First-principles data

Ag$_{2}$MgSiSe$_{4}$ in #121 by Meep, on r2SCAN+rVV10 with the gap of HSE06 -> wire-grid extinction ratio at 193 nm 35.5 dB, wire-grid transmittance at 193 nm 25 %
manganese cobalt boride Mn$_{2}$CoB$_{2}$ in #127 by r²SCAN -> bulk modulus 222 GPa
calcium gallium sulfide Ca$_{2}$Ga$_{2}$S$_{5}$ in #61 by HSE -> calculated band gap 3.7 eV
ordered GeSe$_{0.5}$S$_{0.5}$ in #11 by r2SCAN's bands fitted to HSE06's (with spin-orbit coupling) -> band gap of the bands used, in HSE06 with spin-orbit coupling 1.52 eV
intermetallic Mn$_{8}$Co in #139, (001) surface plane by r²SCAN -> surface energy 1.7 J/m2
MgCdTeSe in #160 by AMSET without the carriers' screening of phonons (r2SCAN's bands fitted to HSE06's, with spin-orbit coupling) -> mobility of holes at 600 K by AMSET 28 cm²/(V s), peak power factor with holes at 600 K by AMSET 6.1 μW/(cm K²), Seebeck coefficient with 10¹⁹ holes per cm³ at 600 K by AMSET 325 μV/K, peak figure of merit with holes at 600 K for an assumed lattice 0.31, mobility of holes at 600 K by AMSET along the second-best axis 41 cm²/(V s), rate at which polar phonons scatter holes in the pure crystal at 600 K 134.6 per ps
yttrium nickel gallium germanide Y$_{2}$NiGaGe$_{5}$ in #38 by r2SCAN with the coupling to phonons -> Sommerfeld coefficient γ in r2SCAN, with any correction for spin-orbit coupling 12.08 mJ/(mol K²)
barium osmium antimonide BaOs$_{4}$Sb$_{12}$ in #204 by r²SCAN -> volume 24 Å³/atom